Within r2SCAN+rVV10 shifted to the HSE06 gap, Ca8AuAs5 (I-4) is found to have a n∞ of 3.16, an electronic contribution to the dielectric constant of 10.0, an index of refraction n for 589 nm light of 3.98, an optical birefringence (λ → ∞) of 0.096, a birefringence value (Δn) at λ = 589 nm of 0.232 and an E_onset (direct absorption, α = 1/μm) of 1.67 eV.

MgCo6AsP3 (Amm2) was studied in r2SCAN, where its minimum Co–P interatomic distance equals 2.17 Å, its minimum Co–As interatomic distance equals 2.26 Å and its minimum Mg–P interatomic distance equals 2.67 Å.

Within r2SCAN+rVV10, MgAs2Te4 (R-3m) is found to have an electron eff. mass (ab plane) of 0.19 m0 and an electron effective mass along the c axis of 0.31 m0.

Ca3Pb(CO3)4 (R32) was studied in r2SCAN, where its mean atomic volume equals 13 Å³/atom.

Within r2SCAN, Ca5(PO4)3Cl (P6_3/m) is found to have a mh* (ab plane) of 4.7 m0 and a mh* along c of 4.6 m0.

Within r2SCAN, Ca2Pd4GeP3 (P-4m2) is found to have an electronic density of states at the Fermi level N(EF) of 0.50 per eV per atom.

Ba4PdAu (P4/mmm) was studied in r2SCAN, where its interband ε2 averaged over 800–2500 nm equals 26.

Y2CoRhAl (Imm2) was studied in r2SCAN (remark: metallic, and in good metals electrons carry most of the heat), where its ratio of bulk modulus to shear modulus equals 3.00, its vl equals 4.64 km s⁻¹, its transverse wave speed cT equals 2.23 km s⁻¹, its mean sound velocity vm equals 2.50 km s⁻¹, its TD equals 277 K and its minimum lattice thermal conductivity equals 0.70 W/mK.

SrAg2MnV2O8 (C2/c) was studied in HSE06, where its maximum absolute local magnetic moment on Mn (atomic-sphere integration) equals 4.18 μ_B.

RbLi2OsCl8 (P-1) was studied in r2SCAN+rVV10, where its atomization energy per atom with SOC equals 3.29 eV per atom.

Within r2SCAN, Sr3Pd7Au2 (R-3m) is found to have a mean atomic volume of 20 Å³/atom.

Y2Pt4AgAl3 (P-4m2) was studied in r2SCAN, where its ε2^inter(0.5 eV) equals 92, its ε2^inter(0.75 eV) equals 63, its ε2^inter(1 eV) equals 37, its ε2^inter(1.25 eV) equals 26, its ε2^inter(1.5 eV) equals 22 and its ε2^inter(2 eV) equals 13.